DFT results

With GGA-PBEsol, we obtain for a single H adatom on Mo(100) a shortest distance to an Mo atom at the transition state of the lowest-barrier hop of 2.01 Å, a transition-state height above the clean surface's topmost atom, for the lowest-barrier hop of 0.58 Å, a Bader charge at the saddle point of the lowest-barrier hop of -0.43 e and an abs(m_s) of the adatom from Hirshfeld partitioning, saddle point of the lowest-barrier hop of 0.00 μB.